| Crystal | Symmetry | experimental value | Method | Calculated band gap E_g [eV] |
|---|---|---|---|---|
| BaAg2SnSb | No. 107 | - | GGA-PBEsol | 0.0 |
| Na2SrGeO4 | No. 36 | - | G0W0 with spin-orbit coupling | 6.2 |
| Zn2PCl | No. 26 | - | DD-r²SCANH with spin-orbit coupling | 3.5 |
| BiTaO4 | No. 15 | BiTaO4 (phase not stated): band gap = 2.7 eV | HSE | 4.3 |
| Ba2PbZrO6 | No. 125 | - | HSE | 1.4 |
| ScO(OH) | No. 36 | - | HSE06+D3 | 6.3 |
| NaBiP2S6 | No. 4 | - | r²SCAN | 2.5 |
| PbSnS2 | No. 31 | PbSnS2 (Pnma): optical gap = 1.05 eV | HSE | 0.1 |